[r2SCAN+rVV10] Cr2MnGeSe6 (R3), neutral Xe_i, vs. pure elements, 30 atoms/cell (remark: doubtful: it includes the strain energy of another functional's geometry): formation energy = 4.3 eV
[PET-OMat-S (machine-learned potential)] IrNaS2 (P-3m1), neutral V_Ir, vs. pure elements, 36 atoms/cell: formation energy = 2.3 eV
[DFT (r2SCAN)] Ge3Si2C3 (Fmm2), neutral Ge_Si, vs. pure elements, 64 atoms/cell (remark: doubtful: the cell isn't fully relaxed): formation energy = 0.9 eV
[DFT (PBEsol)] AlGaIn2P4 (Amm2), neutral V_In, vs. pure elements, 32 atoms/cell: formation energy = 4.1 eV
[optB86b-vdW] Sn2Ir2Ca (P4/nmm), neutral V_Ir (4-fold site), vs. pure elements, 30 atoms/cell (remark: doubtful: it includes the strain energy of another functional's geometry): formation energy = 0.5 eV
[DFT-LDA] CrTiN (P4/nmm), neutral V_Cr, vs. pure elements, 24 atoms/cell (remark: doubtful: it includes the strain energy of another functional's geometry): formation energy = 3.1 eV
[DFT (PBEsol)] SnGe6 (R-3m), neutral Ge_Sn, 42-atom cell, Ge-rich growth conditions: formation energy = 0.0 eV
[r2SCAN+rVV10] Ga2Pt9Fe (P4/mmm), neutral Ga_Pt (site 3 of 4), vs. pure elements, 48 atoms/cell (remark: not the ground state; doubtful: it includes the strain energy of another functional's geometry): formation energy = -0.8 eV